Simulation summary

Formula; Symmetry; System; Method; Remark; Principal value of A(²⁵Mg) with the lowest magnitude [MHz]; Principal value of A(²⁵Mg) with the second-largest magnitude [MHz]; Magnesium-25 hyperfine interaction along the principal axis of strongest coupling [MHz]
wurtzite AlN; -; (Mg_{Al} + Mg_{Al}) complex, charge +1, spin 3/2, about C1 symmetry, nucleus: Mg with 4 N at 1.97 to 2.12 Å, part of the defect, 2.09 Å from the atom with the most spin; HSE; the isotropic part lacks core polarization; 5.09; 6.09; 7.95
beta-Ga2O3; C2/m; (In_{Ga} + Mg_{Ga}) complex, charge +1, spin 1, on the Ga site with 6 O at a mean 2.00 Å and the Ga site with 6 O at a mean 2.00 Å, about C1 symmetry, nucleus: Mg with 6 O at 1.96 to 2.15 Å, part of the defect, 2.15 Å from the atom with the most spin; HSE; the isotropic part lacks core polarization; 1.78; 1.97; 2.29